[DD-PBE0 on HSE06 geometries] monoclinic HfO2 (P21/c), La on Hf's site next to Nb on Hf's site, charge +1, spin 1/2, about C1 symmetry, nucleus: Hf with 7 O at 2.03 to 2.28 Å, 2.21 Å from the atom with the most spin (remark: the isotropic part lacks core polarization): ¹⁷⁷Hf isotropic hyperfine parameter a_iso = 2.20 MHz, dipolar ¹⁷⁷Hf hyperfine coupling constant T (A∥ = a_iso + 2T) = 2.85 MHz